| Crystal | Space group | Case | Functional | Electron affinity [eV] |
|---|---|---|---|---|
| ZrNBr | R-3m | 2D slab, 3 ML | PBE+D3(BJ) | 4.61 |
| PdSeS | P21/c | (010) surface, 5.8 Å film | PBEsol | 4.68 |